With PET-OMat-S (machine-learned potential), we obtain for the (11-20) surface of In2PSb [R3m] (8.8 Å film) a surface energy of 0.3 J/m2.

Calculations on S substituting for As in Al5P4As [R3m] (1 in 4) with PET-OMAD-S (machine-learned potential) yield a substitution energy of -1.1 eV.

With HSE06@PBE, we obtain for the AlBNP (11-20) surface [No. 156] (9.5 Å film) an ionization energy of 5.5 eV.

With optB86b-vdW, we obtain for the Fe₃Ni (010) surface [No. 65] (3.9 Å film) (remark: doubtful: it includes the strain energy of another functional's geometry) a surface energy of 2.6 J/m2.

With DFT-LDA, we obtain for the TiMo (010) surface [No. 65] (9.3 Å film) a work function of 5.1 eV.

With PBE+D3(BJ), we obtain for a sheet of Cd2I3Cl [R-3m] (2 layers) a mean electron effective mass of 0.44 m_e.

With DFT-LDA, we obtain for an ultrathin sheet of GeSSe (remark: doubtful) an ionization energy of 6.2 eV.

With HSE, we obtain for a neutral N vacancy defect (v_N) (site 1 of 2) in β-silicon nitride (28-atom cell) a calculated widest gap near the Fermi level of 2.001 eV and a calculated gap between filled and empty levels of 0.000 eV. When undoped Si3N4 (amorphous) is measured, the band gap is 5.0 eV (approximate value).

With rSCAN, we obtain for the Ba₃Sr (110) surface [No. 225] (3.4 Å film) (remark: doubtful: it includes the strain energy of another functional's geometry) a surface energy of 0.4 J/m2.

Calculations on MgHf₂N₃I [No. 123] with GGA-PBE (remark: doubtful) yield a density of states within about 0.4 eV of the Fermi level of 0.219 states/eV per atom.

Calculations on Co₃NiSi₄ [No. 146] with GGA-PBE yield a density of states within about 0.4 eV of the Fermi level of 0.352 states/eV per atom.

Calculations on the WMo₂ (001) surface [No. 69] (6.7 Å film) with DFT-LDA yield a density of states within about 0.2 eV of the Fermi level of 0.956 states/eV per atom.

Calculations on Y₂GaInN₄ [No. 166] with r²SCAN yield a lattice constant a of 3.355 Å, a lattice constant c of 31.47 Å, a density of 6.796 g/cm³, a mean distance to the nearest neighbour of 2.322 Å and a shortest distance between two atoms of 2.255 Å.

With WC, we obtain for a (110) slab of tiemannite (mercury selenide) (13.1 Å film) an electron affinity of 4.9 eV.

Calculations on PbCdSSe [No. 156] with HSE06@PBE yield a calculated band gap of 1.0 eV.

Calculations on Mg substituting for Ga (Mg_Ga) in GaBP₂ [No. 156] (1 in 9) with GGA-PBEsol yield a substitution energy of 0.6 eV.

Calculations on an ultrathin sheet of WMoSe₄ [No. 12] (1 layer) with MACE-MPA-0 (machine-learned potential) (remark: doubtful: it includes the strain energy of another functional's geometry) yield a formation energy of -0.6 eV/atom.

Calculations on the (010) surface of TiTaSi2 [P-6m2] (5.8 Å film) with GGA-PBEsol yield a mean distance to the nearest neighbour of 2.522 Å, a distance between the film's outermost nuclei of 4.423 Å and a shortest distance between two atoms of 2.502 Å.

With DFT-LDA, we obtain for a (001) slab of hafnium titanate (HfTiO₄) [No. 4] (15.1 Å film) an ionization energy of 4.8 eV.

Calculations on Ga substituting for Si (Ga_Si) (site 5 of 9) in GeSi₉ [No. 160] (1 in 36) with PBEsol0 (remark: doubtful) yield a net spin moment of the cell of 0.000 μB and a largest spin moment on one atom of 0.000 μB.

With GGA-PBE, we obtain for I substituting for Se in PdSe2 [Pa-3] (1 in 16) a lattice constant a of 6.303 Å, a mean distance from the doped site to its 4 nearest neighbours of 2.837 Å and a change in volume per atom of 1.669 %.

Calculations on the (010) surface of Ta3CN2 [Amm2] (18.3 Å film) with DFT-LDA yield a work function of 4.5 eV.

With r²SCAN+rVV10, we obtain for Mn substituting for Cu in CuGaSiO4 [Cc] (1 in 6) a substitution energy of -1.7 eV.

Calculations on the (110) surface of AlN [F-43m] (15.5 Å film) with r²SCAN yield a mean distance to the nearest neighbour of 1.861 Å, a distance between the film's outermost nuclei of 13.86 Å and a shortest distance between two atoms of 1.779 Å.

Calculations on the neutral N self-interstitial (Nᵢ) in HfZr₃Ti₂N₆ [No. 8] (36-atom cell) with r²SCAN yield a density of states within about 0.4 eV of the Fermi level of 0.337 states/eV per atom.

Calculations on the α-gallium oxide (0001) surface [No. 167] (9.0 Å film) with GGA-PBEsol yield a calculated band gap of 2.9 eV. As measured, bulk Ga2O3 (α, corundum, R-3c) has a band gap of 5.1 eV.

With PET-MAD-S 1.6 (machine-learned potential), we obtain for C substituting for N (C_N) in Ga₂NAs [No. 160] (1 in 7) a substitution energy of 1.1 eV.

With GGA-PBEsol, we obtain for the Re₂SiGe (100) surface [No. 4] (9.6 Å film) a mean distance to the nearest neighbour of 2.461 Å, a distance between the film's outermost nuclei of 8.582 Å and a shortest distance between two atoms of 2.422 Å.

With GGA-PBE, we obtain for Hf₄Co₇Ge₆ [No. 229] a lattice constant a of 7.852 Å.

With GGA-PBE, we obtain for neutral B in an interstitial position (Bᵢ) in Nb₃CN₂ [No. 187] (24-atom cell) a largest shift of a host atom of 0.065 Å.

Calculations on the Pb₂SSe (11-20) surface [No. 166] (4.3 Å film) with DFT-LDA (remark: doubtful: it includes the strain energy of another functional's geometry) yield a surface energy of 0.3 J/m2.

With r²SCAN, we obtain for the In₃AsSb₂ (010) surface [No. 44] (13.5 Å film) an electron affinity of 4.2 eV.